Relaxed structures from a DFT study of Al(CH3)2Cl adsorbed on Al-terminated θ-CuAl2(001) precovered with 2.2 dmap per nm²

They can include metastable forms and reference structures, such as a clean host or a free molecule. Learned potentials proposed many of the starting structures, and made any amorphous part.

A slab (Al81C22ClCu30H54N4O4), relaxed in rev-vdW-DF2 with the first 60 atoms held:
196
Lattice="13.5152 0 0 0 13.5152 0 0 0 27.5" pbc="T T F"
Al 2.275 0.068 6
Al 5.474 0.428 6
Al 13.447 2.275 6
Al 3.131 2.635 6
Al 7.681 2.771 6
Al 10.88 3.131 6
Al 5.338 4.978 6
Al 8.537 5.338 6
Al 13.087 5.474 6
Al 2.771 5.834 6
Al 10.744 7.681 6
Al 0.428 8.041 6
Al 4.978 8.177 6
Al 8.177 8.537 6
Al 2.635 10.384 6
Al 5.834 10.744 6
Al 10.384 10.88 6
Al 0.068 11.24 6
Al 8.041 13.087 6
Al 11.24 13.447 6
Cu 0 0 7.218
Cu 9.461 1.352 7.218
Cu 5.406 2.703 7.218
Cu 1.352 4.055 7.218
Cu 10.812 5.406 7.218
Cu 6.758 6.758 7.218
Cu 2.703 8.109 7.218
Cu 12.164 9.461 7.218
Cu 8.109 10.812 7.218
Cu 4.055 12.164 7.218
Al 3.987 0.924 8.435
Al 7.186 1.284 8.435
Al 11.736 1.419 8.435
Al 1.419 1.779 8.435
Al 9.393 3.627 8.435
Al 12.591 3.987 8.435
Al 3.627 4.122 8.435
Al 6.826 4.482 8.435
Al 1.284 6.33 8.435
Al 4.482 6.69 8.435
Al 9.033 6.826 8.435
Al 12.232 7.186 8.435
Al 6.69 9.033 8.435
Al 9.889 9.393 8.435
Al 0.924 9.529 8.435
Al 4.122 9.889 8.435
Al 12.096 11.736 8.435
Al 1.779 12.096 8.435
Al 6.33 12.232 8.435
Al 9.529 12.591 8.435
Cu 0 0 9.653
Cu 9.461 1.352 9.653
Cu 5.406 2.703 9.653
Cu 1.352 4.055 9.653
Cu 10.812 5.406 9.653
Cu 6.758 6.758 9.653
Cu 2.703 8.109 9.653
Cu 12.164 9.461 9.653
Cu 8.109 10.812 9.653
Cu 4.055 12.164 9.653
Al 8.515 5.268 10.72
Al 5.792 10.702 10.747
Al 10.414 10.945 10.694
Al 5.514 0.43 10.785
Al 13.46 2.253 10.811
Al 3.094 2.576 10.752
Al 7.679 2.706 10.825
Al 10.931 3.099 10.773
Al 5.308 4.988 10.77
Al 13.126 5.486 10.79
Al 2.738 5.84 10.817
Al 10.702 7.729 10.789
Al 0.456 8.023 10.776
Al 4.954 8.186 10.797
Al 8.192 8.568 10.837
Al 2.607 10.404 10.754
Al 8.056 13.106 10.831
Al 11.258 13.443 10.792
Al 2.248 0.024 10.852
Al 0.06 11.25 10.853
Cu 1.355 4.093 12.148
Cu 10.877 5.449 12.119
Cu 6.805 6.83 12.122
Cu 12.234 9.471 12.129
Cu 8.103 10.827 12.126
Cu 9.45 1.337 12.164
Cu 5.502 2.653 12.155
Cu 2.684 8.031 12.151
Cu 4.036 12.213 12.152
Cu 0.01 13.433 12.179
Al 12.461 7.157 12.842
Al 3.707 4.102 12.947
Al 1.064 9.704 12.949
Al 6.361 12.374 12.863
Al 3.838 1.034 12.962
Al 9.41 3.707 12.961
Al 12.558 3.818 13.002
Al 6.907 4.544 12.998
Al 4.55 6.613 13.03
Al 9.093 6.889 12.952
Al 6.447 9.155 12.981
Al 10.016 9.605 13.034
Al 9.8 12.497 12.974
Al 11.738 1.344 13.113
Al 1.345 1.809 13.131
Al 3.956 9.953 13.142
Al 1.843 12.188 13.412
Al 7.413 1.75 13.519
Al 1.796 6.119 13.536
Al 12.287 11.622 13.48
O 6.824 0.043 14.237
O 0.09 6.696 14.238
O 9.535 8.232 14.283
H 7.706 6.83 15.244
H 7.991 9.265 15.192
O 12.639 11.379 15.204
H 0.42 0.375 15.531
H 11.19 6.984 15.452
C 8.83 8.608 15.502
H 11.707 5.289 15.636
H 6.248 11.241 15.59
H 3.911 12.658 15.647
H 2.932 0.635 15.74
N 7.59 2.132 15.705
H 6.256 3.754 15.712
H 8.624 3.976 15.742
N 2.15 5.953 15.735
C 13.324 6.731 15.653
H 7.994 11.599 15.717
N 1.835 12.341 15.696
C 6.733 13.353 15.657
H 5.459 2.178 15.788
H 9.667 2.53 15.81
H 2.571 3.883 15.833
H 4.001 4.945 15.754
H 3.748 7.328 15.765
H 2.143 8.076 15.834
H 10.27 10.191 15.822
H 11.486 0.266 15.902
H 1.129 10.363 15.941
H 2.909 10.546 15.927
H 5.715 0.122 15.981
H 8.763 0.426 16.024
C 11.899 6.323 15.968
H 13.495 7.769 16.003
H 0.479 4.738 16.052
C 8.261 7.309 16.075
H 5.907 8.605 16.133
C 6.992 11.913 16.05
C 3.023 13.117 16.105
C 6.322 2.75 16.154
C 8.722 2.967 16.165
C 2.999 4.833 16.188
H 5.981 6.121 16.17
C 2.741 7.229 16.196
C 0.616 13.04 16.21
C 7.748 0.777 16.277
C 0.793 5.769 16.293
C 1.965 10.989 16.28
C 12.877 12.162 16.336
H 9.074 6.634 16.383
C 9.784 9.382 16.394
C 11.686 13.053 16.707
H 10.574 8.732 16.797
H 10.788 12.431 16.84
H 11.713 6.386 17.052
C 6.402 8.581 17.122
H 6.924 11.814 17.146
C 6.462 6.175 17.163
N 7.302 7.405 17.241
H 9.252 9.836 17.241
H 13.039 11.468 17.19
H 3.127 13.115 17.208
H 0.844 13.452 17.213
H 6.292 2.816 17.259
H 8.732 3.028 17.269
H 3.06 4.823 17.294
H 7.108 5.299 17.308
H 2.797 7.253 17.301
H 6.977 9.503 17.26
H 7.645 0.805 17.379
H 0.801 5.887 17.393
H 1.979 11.047 17.386
H 11.872 0.089 17.643
H 5.641 8.52 17.912
H 5.701 6.195 17.951
Cl 9.532 5.696 18.892
Al 8.111 7.346 19.169
H 9.993 9.176 19.307
H 8.393 9.945 19.418
C 8.97 9.043 19.686
H 6.278 5.76 20.186
H 5.686 7.437 20.182
C 6.586 6.811 20.309
H 9.034 9.041 20.788
H 6.888 6.926 21.364

A slab (Al81C22ClCu30H54N4O4), relaxed in rev-vdW-DF2 with the first 60 atoms held:
196
Lattice="13.5152 0 0 0 13.5152 0 0 0 27.5" pbc="T T F"
Al 2.275 0.068 6
Al 5.474 0.428 6
Al 13.447 2.275 6
Al 3.131 2.635 6
Al 7.681 2.771 6
Al 10.88 3.131 6
Al 5.338 4.978 6
Al 8.537 5.338 6
Al 13.087 5.474 6
Al 2.771 5.834 6
Al 10.744 7.681 6
Al 0.428 8.041 6
Al 4.978 8.177 6
Al 8.177 8.537 6
Al 2.635 10.384 6
Al 5.834 10.744 6
Al 10.384 10.88 6
Al 0.068 11.24 6
Al 8.041 13.087 6
Al 11.24 13.447 6
Cu 0 0 7.218
Cu 9.461 1.352 7.218
Cu 5.406 2.703 7.218
Cu 1.352 4.055 7.218
Cu 10.812 5.406 7.218
Cu 6.758 6.758 7.218
Cu 2.703 8.109 7.218
Cu 12.164 9.461 7.218
Cu 8.109 10.812 7.218
Cu 4.055 12.164 7.218
Al 3.987 0.924 8.435
Al 7.186 1.284 8.435
Al 11.736 1.419 8.435
Al 1.419 1.779 8.435
Al 9.393 3.627 8.435
Al 12.591 3.987 8.435
Al 3.627 4.122 8.435
Al 6.826 4.482 8.435
Al 1.284 6.33 8.435
Al 4.482 6.69 8.435
Al 9.033 6.826 8.435
Al 12.232 7.186 8.435
Al 6.69 9.033 8.435
Al 9.889 9.393 8.435
Al 0.924 9.529 8.435
Al 4.122 9.889 8.435
Al 12.096 11.736 8.435
Al 1.779 12.096 8.435
Al 6.33 12.232 8.435
Al 9.529 12.591 8.435
Cu 0 0 9.653
Cu 9.461 1.352 9.653
Cu 5.406 2.703 9.653
Cu 1.352 4.055 9.653
Cu 10.812 5.406 9.653
Cu 6.758 6.758 9.653
Cu 2.703 8.109 9.653
Cu 12.164 9.461 9.653
Cu 8.109 10.812 9.653
Cu 4.055 12.164 9.653
Al 7.68 2.855 10.722
Al 13.092 5.518 10.694
Al 2.827 5.826 10.749
Al 2.555 10.4 10.74
Al 7.958 13.134 10.716
Al 2.292 0.104 10.791
Al 5.408 0.471 10.826
Al 13.384 2.318 10.779
Al 3.158 2.643 10.802
Al 5.395 4.96 10.843
Al 10.734 7.66 10.811
Al 0.392 8.015 10.758
Al 4.984 8.115 10.831
Al 8.198 8.485 10.769
Al 5.824 10.672 10.752
Al 10.41 10.849 10.829
Al 13.502 11.265 10.847
Al 11.253 13.403 10.774
Al 10.86 3.174 10.868
Al 8.518 5.405 10.864
Cu 1.382 4.059 12.109
Cu 10.732 5.429 12.146
Cu 2.72 8.065 12.12
Cu 8.172 10.782 12.095
Cu 4.08 12.187 12.12
Cu 9.533 1.374 12.157
Cu 5.375 2.714 12.197
Cu 6.704 6.712 12.195
Cu 12.124 9.431 12.176
Cu 13.509 13.511 12.218
Al 1.617 1.754 12.865
Al 3.687 4.471 12.937
Al 1.071 6.407 12.949
Al 4.215 9.872 12.916
Al 6.464 12.253 12.935
Al 9.683 12.553 12.851
Al 7.233 1.277 12.981
Al 11.826 1.618 12.999
Al 9.007 3.688 12.97
Al 6.699 9.035 13.044
Al 9.747 9.065 12.953
Al 0.933 9.45 13.001
Al 1.811 11.933 12.964
Al 12.693 4.332 13.078
Al 12.042 7.196 13.344
Al 4.514 6.974 13.449
Al 4.496 0.658 13.499
Al 8.818 6.447 13.519
Al 12.588 11.501 13.525
Al 6.498 4.559 13.608
O 2.848 1.349 14.219
O 10.891 12.085 14.202
O 12.24 2.996 14.316
H 10.655 4.043 15.195
H 3.867 2.764 15.333
H 1.472 3.417 15.35
O 6.255 4.461 15.376
H 10.456 1.563 15.5
C 3.083 1.994 15.491
C 11.52 3.429 15.521
H 8.626 12.848 15.523
N 4.281 7.286 15.645
H 2.189 7.56 15.605
H 3.697 9.319 15.556
H 8.834 11.079 15.609
H 5.768 11.912 15.592
C 10.676 12.213 15.624
N 4.796 0.273 15.718
H 6.883 0.469 15.682
H 2.692 5.859 15.654
Cl 11.553 7.499 15.736
N 12.962 11.361 15.717
H 3.988 11.835 15.65
H 1.085 12.667 15.743
H 13.04 13.491 15.676
H 4.259 4.704 15.819
H 12.964 5.027 15.828
H 5.44 9.056 15.848
H 1.308 10.373 15.792
H 6.022 2.006 15.916
H 7.815 9.314 15.921
H 13.395 9.297 15.922
H 10.991 13.225 15.919
C 1.838 2.643 16.041
H 6.307 6.842 16.008
C 2.916 6.861 16.042
H 11.258 10.177 16.046
C 9.216 12.038 15.98
Al 9.196 7.023 16.056
C 4.432 8.693 16.084
C 4.871 12.351 16.055
C 0.055 12.643 16.128
C 6.029 0.939 16.184
H 1.037 1.9 16.181
C 11.032 2.175 16.233
C 5.26 4.963 16.227
C 0.302 10.265 16.22
H 8.634 3.27 16.306
C 11.594 11.201 16.275
C 3.617 0.887 16.375
C 12.436 4.254 16.407
C 5.326 6.499 16.374
H 2.835 0.119 16.476
H 11.93 1.604 16.527
C 8.31 8.706 16.697
H 8.423 1.568 16.826
H 13.174 3.612 16.907
H 2.054 3.117 17.012
C 8.827 2.559 17.123
H 2.821 6.867 17.144
H 9.074 12.081 17.071
H 11.843 4.764 17.176
H 4.259 8.76 17.176
H 9.032 9.354 17.224
H 4.927 12.214 17.152
H 0.06 12.738 17.231
H 6.134 0.824 17.28
H 0.356 10.31 17.325
H 3.876 1.251 17.386
N 10.248 2.471 17.423
H 5.25 6.78 17.443
H 7.546 8.425 17.445
H 11.61 11.334 17.375
H 5.355 3.232 17.547
C 5.387 4.326 17.615
H 9.809 4.919 17.64
C 9.302 5.889 17.689
H 8.28 2.912 18.01
H 6.345 4.61 18.078
H 8.277 5.711 18.061
H 10.171 0.519 18.329
H 4.569 4.659 18.273
C 10.503 1.566 18.529
H 9.814 6.497 18.459
H 11.578 1.55 18.764
H 9.964 1.919 19.421

A slab (Al81C22ClCu30H54N4O4), relaxed in rev-vdW-DF2 with the first 60 atoms held:
196
Lattice="13.5152 0 0 0 13.5152 0 0 0 27.5" pbc="T T F"
Al 2.275 0.068 6
Al 5.474 0.428 6
Al 13.447 2.275 6
Al 3.131 2.635 6
Al 7.681 2.771 6
Al 10.88 3.131 6
Al 5.338 4.978 6
Al 8.537 5.338 6
Al 13.087 5.474 6
Al 2.771 5.834 6
Al 10.744 7.681 6
Al 0.428 8.041 6
Al 4.978 8.177 6
Al 8.177 8.537 6
Al 2.635 10.384 6
Al 5.834 10.744 6
Al 10.384 10.88 6
Al 0.068 11.24 6
Al 8.041 13.087 6
Al 11.24 13.447 6
Cu 0 0 7.218
Cu 9.461 1.352 7.218
Cu 5.406 2.703 7.218
Cu 1.352 4.055 7.218
Cu 10.812 5.406 7.218
Cu 6.758 6.758 7.218
Cu 2.703 8.109 7.218
Cu 12.164 9.461 7.218
Cu 8.109 10.812 7.218
Cu 4.055 12.164 7.218
Al 3.987 0.924 8.435
Al 7.186 1.284 8.435
Al 11.736 1.419 8.435
Al 1.419 1.779 8.435
Al 9.393 3.627 8.435
Al 12.591 3.987 8.435
Al 3.627 4.122 8.435
Al 6.826 4.482 8.435
Al 1.284 6.33 8.435
Al 4.482 6.69 8.435
Al 9.033 6.826 8.435
Al 12.232 7.186 8.435
Al 6.69 9.033 8.435
Al 9.889 9.393 8.435
Al 0.924 9.529 8.435
Al 4.122 9.889 8.435
Al 12.096 11.736 8.435
Al 1.779 12.096 8.435
Al 6.33 12.232 8.435
Al 9.529 12.591 8.435
Cu 0 0 9.653
Cu 9.461 1.352 9.653
Cu 5.406 2.703 9.653
Cu 1.352 4.055 9.653
Cu 10.812 5.406 9.653
Cu 6.758 6.758 9.653
Cu 2.703 8.109 9.653
Cu 12.164 9.461 9.653
Cu 8.109 10.812 9.653
Cu 4.055 12.164 9.653
Al 8.513 5.269 10.723
Al 5.792 10.702 10.743
Al 10.415 10.944 10.696
Al 5.515 0.43 10.786
Al 13.46 2.252 10.81
Al 3.095 2.578 10.752
Al 7.678 2.708 10.826
Al 10.931 3.098 10.771
Al 5.311 4.986 10.775
Al 13.126 5.488 10.79
Al 2.741 5.839 10.816
Al 10.701 7.728 10.789
Al 0.457 8.025 10.778
Al 4.954 8.185 10.797
Al 8.194 8.566 10.835
Al 2.607 10.404 10.753
Al 8.057 13.106 10.833
Al 11.259 13.443 10.79
Al 2.248 0.025 10.851
Al 0.061 11.25 10.853
Cu 1.354 4.094 12.147
Cu 10.874 5.45 12.118
Cu 6.802 6.829 12.124
Cu 12.236 9.474 12.131
Cu 8.111 10.827 12.125
Cu 4.036 12.214 12.148
Cu 9.451 1.338 12.164
Cu 5.502 2.653 12.158
Cu 2.684 8.031 12.152
Cu 0.014 13.434 12.178
Al 12.456 7.16 12.841
Al 6.36 12.365 12.864
Al 3.838 1.033 12.96
Al 9.402 3.709 12.955
Al 12.555 3.813 12.995
Al 3.702 4.095 12.955
Al 6.899 4.546 13.017
Al 4.547 6.607 13.028
Al 9.086 6.884 12.96
Al 6.456 9.158 12.973
Al 10.017 9.595 13.034
Al 1.067 9.708 12.95
Al 9.806 12.497 12.974
Al 11.738 1.337 13.116
Al 1.346 1.811 13.132
Al 3.968 9.952 13.132
Al 1.849 12.192 13.416
Al 7.41 1.734 13.515
Al 1.79 6.122 13.532
Al 12.293 11.627 13.482
O 6.807 0.037 14.238
O 0.075 6.684 14.243
O 9.536 8.224 14.286
H 8.006 9.254 15.227
O 12.663 11.388 15.201
H 7.849 6.756 15.332
H 0.443 0.382 15.538
H 11.154 6.857 15.453
C 8.864 8.617 15.522
H 11.732 5.179 15.596
H 6.265 11.221 15.559
H 8.015 11.567 15.645
H 3.934 12.667 15.632
H 2.952 0.642 15.737
N 7.627 2.097 15.712
H 8.663 3.938 15.746
N 2.147 5.982 15.733
C 13.298 6.678 15.654
N 1.858 12.347 15.691
C 6.761 13.321 15.659
H 5.5 2.144 15.832
H 9.706 2.49 15.771
H 6.297 3.72 15.754
H 4.046 5.069 15.774
H 3.677 7.427 15.753
H 2.042 8.103 15.801
H 10.217 10.281 15.783
H 11.508 0.267 15.911
H 2.671 3.936 15.856
H 5.842 8.172 15.869
H 1.155 10.369 15.939
H 2.935 10.552 15.918
H 5.754 0.089 16.017
H 8.801 0.383 15.98
H 0.523 4.702 16.031
C 11.886 6.21 15.954
H 13.426 7.713 16.029
C 7.026 11.876 16.017
C 3.048 13.123 16.096
C 6.369 2.713 16.188
C 8.77 2.923 16.154
C 3.047 4.91 16.203
C 2.674 7.29 16.179
C 8.332 7.327 16.153
C 0.64 13.043 16.212
C 7.794 0.733 16.263
C 0.797 5.74 16.285
C 1.991 10.994 16.275
C 12.901 12.164 16.337
H 6.273 5.809 16.368
C 9.845 9.417 16.358
H 9.163 6.724 16.549
H 10.717 8.804 16.631
C 11.712 13.054 16.715
C 6.226 8.395 16.881
H 6.609 9.419 16.912
H 10.815 12.432 16.855
H 11.706 6.249 17.041
H 6.997 11.742 17.11
H 13.065 11.467 17.187
H 3.158 13.116 17.198
H 0.872 13.449 17.218
H 6.357 2.77 17.293
H 8.806 2.958 17.26
H 3.1 4.917 17.31
C 6.695 6.085 17.35
H 2.721 7.332 17.285
N 7.305 7.442 17.253
H 9.373 9.793 17.277
H 7.719 0.746 17.368
H 0.8 5.848 17.387
H 2.011 11.053 17.38
H 7.467 5.356 17.63
H 5.415 8.31 17.618
H 11.904 0.089 17.651
H 5.906 6.085 18.11
H 10.545 7.642 18.73
H 9.83 6.02 18.894
Al 7.979 7.838 19.194
C 9.788 7.056 19.274
Cl 7.924 10.024 19.36
H 5.555 7.421 20.108
H 10.114 7.012 20.327
H 6.576 6 20.436
C 6.577 7.1 20.372
H 6.757 7.476 21.393

A slab (Al81C22ClCu30H54N4O4), relaxed in rev-vdW-DF2 with the first 60 atoms held:
196
Lattice="13.5152 0 0 0 13.5152 0 0 0 27.5" pbc="T T F"
Al 2.275 0.068 6
Al 5.474 0.428 6
Al 13.447 2.275 6
Al 3.131 2.635 6
Al 7.681 2.771 6
Al 10.88 3.131 6
Al 5.338 4.978 6
Al 8.537 5.338 6
Al 13.087 5.474 6
Al 2.771 5.834 6
Al 10.744 7.681 6
Al 0.428 8.041 6
Al 4.978 8.177 6
Al 8.177 8.537 6
Al 2.635 10.384 6
Al 5.834 10.744 6
Al 10.384 10.88 6
Al 0.068 11.24 6
Al 8.041 13.087 6
Al 11.24 13.447 6
Cu 0 0 7.218
Cu 9.461 1.352 7.218
Cu 5.406 2.703 7.218
Cu 1.352 4.055 7.218
Cu 10.812 5.406 7.218
Cu 6.758 6.758 7.218
Cu 2.703 8.109 7.218
Cu 12.164 9.461 7.218
Cu 8.109 10.812 7.218
Cu 4.055 12.164 7.218
Al 3.987 0.924 8.435
Al 7.186 1.284 8.435
Al 11.736 1.419 8.435
Al 1.419 1.779 8.435
Al 9.393 3.627 8.435
Al 12.591 3.987 8.435
Al 3.627 4.122 8.435
Al 6.826 4.482 8.435
Al 1.284 6.33 8.435
Al 4.482 6.69 8.435
Al 9.033 6.826 8.435
Al 12.232 7.186 8.435
Al 6.69 9.033 8.435
Al 9.889 9.393 8.435
Al 0.924 9.529 8.435
Al 4.122 9.889 8.435
Al 12.096 11.736 8.435
Al 1.779 12.096 8.435
Al 6.33 12.232 8.435
Al 9.529 12.591 8.435
Cu 0 0 9.653
Cu 9.461 1.352 9.653
Cu 5.406 2.703 9.653
Cu 1.352 4.055 9.653
Cu 10.812 5.406 9.653
Cu 6.758 6.758 9.653
Cu 2.703 8.109 9.653
Cu 12.164 9.461 9.653
Cu 8.109 10.812 9.653
Cu 4.055 12.164 9.653
Al 13.085 5.507 10.7
Al 2.815 5.818 10.714
Al 7.959 13.136 10.73
Al 2.3 0.096 10.79
Al 5.407 0.474 10.837
Al 13.382 2.308 10.769
Al 3.16 2.645 10.809
Al 7.674 2.841 10.755
Al 10.747 7.658 10.824
Al 0.4 8 10.754
Al 8.22 8.499 10.758
Al 2.582 10.384 10.751
Al 5.82 10.662 10.775
Al 10.417 10.85 10.823
Al 0.006 11.252 10.835
Al 11.252 13.4 10.767
Al 10.859 3.167 10.862
Al 5.374 4.983 10.87
Al 8.527 5.384 10.861
Al 4.975 8.098 10.868
Cu 1.347 4.022 12.09
Cu 10.747 5.423 12.141
Cu 6.759 6.772 12.089
Cu 8.173 10.793 12.094
Cu 4.089 12.156 12.125
Cu 9.52 1.381 12.17
Cu 5.357 2.737 12.234
Cu 2.775 7.993 12.158
Cu 12.15 9.422 12.177
Cu -0.001 13.491 12.209
Al 9.704 12.555 12.845
Al 1.618 1.732 12.863
Al 3.606 4.502 12.934
Al 1.094 6.361 12.94
Al 7.217 1.292 13.022
Al 11.834 1.603 12.98
Al 9.064 3.695 13.007
Al 9.778 9.114 12.953
Al 0.977 9.428 12.975
Al 4.212 9.823 12.987
Al 1.82 11.922 12.964
Al 6.465 12.254 12.95
Al 12.687 4.324 13.09
Al 6.726 9.029 13.07
Al 12.082 7.18 13.328
Al 6.628 4.657 13.399
Al 4.486 0.633 13.505
Al 8.867 6.541 13.459
Al 12.602 11.486 13.517
Al 4.677 6.848 13.705
O 2.843 1.331 14.233
O 10.913 12.101 14.203
O 12.249 2.967 14.317
O 5.893 5.708 14.808
H 10.646 3.977 15.21
H 3.878 2.757 15.312
H 1.507 3.457 15.328
H 10.369 1.561 15.444
H 2.232 8.326 15.37
C 3.085 1.998 15.489
C 11.514 3.36 15.523
H 8.895 10.887 15.479
H 8.566 12.637 15.481
H 2.026 6.578 15.617
H 5.474 11.733 15.576
H 3.699 11.849 15.607
C 10.652 12.133 15.623
Cl 11.594 7.449 15.74
N 12.964 11.337 15.703
H 12.996 13.465 15.659
H 6.816 0.141 15.795
N 4.717 0.181 15.773
H 1.334 10.404 15.784
H 1.058 12.678 15.76
H 12.899 4.992 15.884
N 4.001 7.299 15.855
H 13.451 9.286 15.89
H 4.326 9.377 15.857
C 9.197 11.847 15.918
C 1.847 2.674 16.022
Al 9.246 6.963 16.035
C 2.546 7.474 15.987
H 11.293 10.105 15.992
C 4.624 12.249 16.049
H 10.9 13.142 15.986
H 6.11 1.744 16.063
H 1.031 1.943 16.145
C 0.022 12.632 16.125
C 11.005 2.084 16.183
C 5.828 5.685 16.231
H 7.85 9.248 16.161
C 0.328 10.261 16.203
C 11.599 11.132 16.248
C 6.001 0.679 16.294
H 3.726 5.275 16.286
H 5.76 8.424 16.277
C 3.591 0.905 16.414
H 11.885 1.442 16.385
H 8.427 2.078 16.437
H 7.173 4.017 16.441
C 12.41 4.176 16.437
C 4.674 8.492 16.407
H 5.432 3.588 16.482
H 2.767 0.195 16.582
C 4.407 6.086 16.596
H 6.545 6.433 16.623
C 6.181 4.327 16.799
C 8.423 8.605 16.847
H 13.183 3.544 16.894
H 2.055 3.139 17
H 2.268 7.648 17.045
H 9.017 11.816 17.004
H 4.642 12.058 17.139
H 11.806 4.632 17.231
H 0 12.73 17.228
H 9.192 9.236 17.327
H 0.372 10.295 17.309
H 6.062 0.525 17.389
H 3.895 1.312 17.395
C 8.902 1.821 17.395
N 10.257 2.333 17.408
H 9.557 4.62 17.369
H 11.605 11.235 17.352
H 8.851 0.716 17.526
H 4.436 8.602 17.484
C 9.326 5.676 17.565
H 4.3 6.246 17.688
H 7.743 8.284 17.658
H 6.209 4.356 17.9
H 8.364 5.717 18.106
H 8.32 2.287 18.206
H 10.09 6.057 18.27
C 10.961 1.992 18.627
H 11.953 2.464 18.643
H 11.097 0.89 18.752
H 10.398 2.364 19.496

A slab (Al81C22ClCu30H54N4O4), relaxed in rev-vdW-DF2 with the first 60 atoms held:
196
Lattice="13.5152 0 0 0 13.5152 0 0 0 32.5" pbc="T T F"
Al 2.275 0.068 6
Al 5.474 0.428 6
Al 13.447 2.275 6
Al 3.131 2.635 6
Al 7.681 2.771 6
Al 10.88 3.131 6
Al 5.338 4.978 6
Al 8.537 5.338 6
Al 13.087 5.474 6
Al 2.771 5.834 6
Al 10.744 7.681 6
Al 0.428 8.041 6
Al 4.978 8.177 6
Al 8.177 8.537 6
Al 2.635 10.384 6
Al 5.834 10.744 6
Al 10.384 10.88 6
Al 0.068 11.24 6
Al 8.041 13.087 6
Al 11.24 13.447 6
Cu 0 0 7.218
Cu 9.461 1.352 7.218
Cu 5.406 2.703 7.218
Cu 1.352 4.055 7.218
Cu 10.812 5.406 7.218
Cu 6.758 6.758 7.218
Cu 2.703 8.109 7.218
Cu 12.164 9.461 7.218
Cu 8.109 10.812 7.218
Cu 4.055 12.164 7.218
Al 3.987 0.924 8.435
Al 7.186 1.284 8.435
Al 11.736 1.419 8.435
Al 1.419 1.779 8.435
Al 9.393 3.627 8.435
Al 12.591 3.987 8.435
Al 3.627 4.122 8.435
Al 6.826 4.482 8.435
Al 1.284 6.33 8.435
Al 4.482 6.69 8.435
Al 9.033 6.826 8.435
Al 12.232 7.186 8.435
Al 6.69 9.033 8.435
Al 9.889 9.393 8.435
Al 0.924 9.529 8.435
Al 4.122 9.889 8.435
Al 12.096 11.736 8.435
Al 1.779 12.096 8.435
Al 6.33 12.232 8.435
Al 9.529 12.591 8.435
Cu 0 0 9.653
Cu 9.461 1.352 9.653
Cu 5.406 2.703 9.653
Cu 1.352 4.055 9.653
Cu 10.812 5.406 9.653
Cu 6.758 6.758 9.653
Cu 2.703 8.109 9.653
Cu 12.164 9.461 9.653
Cu 8.109 10.812 9.653
Cu 4.055 12.164 9.653
Al 8.519 5.276 10.726
Al 5.796 10.705 10.747
Al 10.414 10.938 10.702
Al 2.25 0.03 10.845
Al 5.515 0.432 10.788
Al 13.461 2.254 10.81
Al 3.097 2.587 10.756
Al 7.682 2.717 10.819
Al 10.927 3.101 10.775
Al 5.312 4.984 10.775
Al 13.125 5.487 10.789
Al 2.742 5.841 10.814
Al 10.698 7.727 10.796
Al 0.458 8.027 10.78
Al 4.958 8.19 10.792
Al 8.194 8.566 10.84
Al 2.606 10.406 10.753
Al 8.056 13.106 10.834
Al 11.257 13.442 10.79
Al 0.055 11.25 10.854
Cu 10.874 5.449 12.123
Cu 6.806 6.827 12.119
Cu 2.691 8.041 12.148
Cu 12.231 9.473 12.139
Cu 8.108 10.826 12.131
Cu 4.036 12.218 12.15
Cu 9.445 1.338 12.166
Cu 5.503 2.657 12.158
Cu 1.355 4.102 12.152
Cu 0.011 13.437 12.178
Al 12.465 7.154 12.841
Al 1.067 9.711 12.95
Al 6.36 12.369 12.867
Al 3.84 1.037 12.957
Al 9.407 3.703 12.966
Al 12.556 3.815 12.997
Al 3.705 4.102 12.966
Al 6.906 4.543 13.015
Al 4.556 6.614 13.019
Al 9.077 6.862 12.977
Al 6.46 9.15 12.983
Al 10.006 9.584 13.046
Al 9.802 12.498 12.977
Al 11.733 1.337 13.117
Al 1.347 1.814 13.131
Al 3.977 9.958 13.133
Al 1.844 12.199 13.396
Al 7.406 1.742 13.52
Al 1.813 6.137 13.524
Al 12.289 11.625 13.484
O 6.802 0.039 14.246
O 0.097 6.683 14.239
O 9.529 8.2 14.282
H 7.919 9.099 15.236
O 12.657 11.382 15.205
H 0.406 0.393 15.521
H 7.892 6.576 15.487
H 11.204 6.894 15.466
C 8.832 8.531 15.515
H 6.198 11.229 15.595
H 3.914 12.731 15.622
H 2.913 0.693 15.722
N 7.62 2.108 15.734
H 11.788 5.223 15.662
N 2.206 6.059 15.727
C 13.349 6.727 15.652
H 3.715 7.532 15.688
H 7.951 11.553 15.667
N 1.845 12.38 15.687
C 6.729 13.335 15.667
H 5.492 2.232 15.801
H 9.707 2.466 15.808
H 6.349 3.783 15.845
H 8.687 3.932 15.777
H 4.12 5.171 15.784
H 2.07 8.179 15.754
H 10.024 10.322 15.834
H 11.479 0.251 15.904
H 2.758 4.023 15.892
H 1.171 10.394 15.943
H 2.948 10.602 15.922
H 5.723 0.122 16.008
H 8.772 0.378 16.002
C 11.942 6.267 15.983
H 13.474 7.776 15.987
C 6.968 11.883 16.038
H 0.598 4.773 16.081
C 2.723 7.384 16.135
C 3.023 13.176 16.085
C 6.372 2.747 16.212
C 8.775 2.915 16.183
C 3.123 5.009 16.216
C 8.418 7.237 16.221
C 0.618 13.063 16.2
C 7.767 0.739 16.279
C 0.865 5.822 16.3
H 6.125 8.549 16.309
C 1.998 11.033 16.276
C 12.893 12.166 16.333
C 9.732 9.405 16.372
H 9.328 6.708 16.542
H 5.731 6.834 16.603
H 10.658 8.87 16.636
C 11.691 13.043 16.709
H 10.802 12.409 16.845
C 6.207 7.738 17.048
H 11.77 6.343 17.07
H 6.937 11.76 17.133
H 2.794 7.447 17.238
H 13.069 11.476 17.188
H 3.133 13.176 17.188
H 0.846 13.48 17.202
H 6.332 2.739 17.318
H 8.801 2.956 17.29
H 3.181 5.041 17.322
H 9.205 9.679 17.298
H 7.683 0.752 17.383
H 0.88 5.963 17.399
N 7.597 7.49 17.403
H 2.016 11.099 17.381
H 11.876 0.084 17.643
H 5.637 8.023 17.946
H 7.288 5.437 17.961
C 7.682 6.399 18.363
H 8.729 6.241 18.662
H 7.099 6.648 19.262
H 10.347 4.635 20.185
H 10.452 6.141 21.109
C 10.533 5.043 21.189
H 11.572 4.819 21.472
Cl 7.318 3.888 21.74
Al 9.248 4.383 22.497
C 9.521 4.182 24.415
H 10.582 4.25 24.697
H 9.127 3.222 24.779
H 8.981 4.972 24.963
